Simulation summary

Q: What does hybrid DFT (HSE06) give for ordered Ge0.4375Si0.5625 in P1?
A: The theoretical electronic band gap is 1.06 eV.

Task: estimate the hybrid DFT (HSE06) result for PdGeSbO6 in C2/c.
Answer: theoretical electronic band gap 1.63 eV

Task: estimate the hybrid DFT (HSE06) result for NiCoFeF6 in P42nm.
Answer: theoretical electronic band gap 3.60 eV

Q: What does hybrid DFT (HSE06) give for In3BiTe in P21/m?
A: The theoretical electronic band gap is 0.00 eV.

Task: estimate the hybrid DFT (HSE06) result for RbK2AcF6 in C2/m.
Answer: theoretical electronic band gap 7.39 eV

Task: estimate the hybrid DFT (HSE06) result for Sc2FeSi2 in Immm.
Answer: theoretical electronic band gap 0.00 eV

Q: What does hybrid DFT (HSE06) give for C13H18N2O3Sn in P-1?
A: The theoretical electronic band gap is 3.03 eV.

Q: What does hybrid DFT (HSE06) give for SrPdPt2O6 in Cmmm?
A: The theoretical electronic band gap is 1.62 eV.